[rMS-RPBEl] AlScCs2C4O12 (P-1) (remark: doubtful): electron band mass = 2.06 mₑ
[HSE06] SbNi2GaO6 (R3): electron band mass = 0.32 mₑ
[r2SCAN] WO3 (P-421m) (remark: doubtful): electron band mass = 0.37 mₑ [measured: WO3 (P21/c): electron mass = 0.9 m_e (298 K, approximate value)]
[PBEsol] MnCa2S3 (C2/m): electron band mass = 0.61 mₑ
[PBEsol] rhombohedral TaBiBa2O6, +1.2% shear, axes [1-100] and [0001]: electron band mass = 0.48 mₑ
[r2SCAN+D3(BJ)-ATM] C2CdN2Se2 (P21/c): electron band mass = 0.98 mₑ
[PBEsol] HfSi5N8 (I-4): electron band mass = 0.82 mₑ
[r2SCAN] thallium(I) nitrite (TlNO2) (P3121), (0001) biaxial strain, ε = -2.4%: electron band mass = 0.95 mₑ
[HSE06+D3] C8H6Se2 (P21/c), external pressure of 3 GPa (remark: doubtful: two programs disagree under rVV10): electron band mass = 1.64 mₑ
[PBEsol] BeCs4AsP (R3m): electron band mass = 0.30 mₑ
[r2SCAN+D3(BJ)] Pt2TiS6 (R-3), external pressure of 6 GPa: electron band mass = 0.91 mₑ
[PBEsol] scandium niobate (ScNbO4) (I41/amd): electron band mass = 0.96 mₑ
[r2SCAN] silicon dioxide (SiO2) (P212121): electron band mass = 0.54 mₑ [measured: SiO2 (amorphous): electron mass = 0.5 m_e (film, tunnelling effective mass, thermally grown thin oxide, Fowler-Nordheim tunnelling)]
[HSE06+D3(BJ)] C2H7N3O2 (P-1): electron band mass = 3.27 mₑ
[HSE06+D3(BJ)] C8H8BrNS2 (P21): electron band mass = 2.26 mₑ
[PBEsol] lanthanum stannate (La2Sn2O7) (Fd-3m): electron band mass = 0.35 mₑ